Calculated properties

Within HSE06, GdYI6 in C2 is found to have a calculated electronic band gap of 3.36 eV.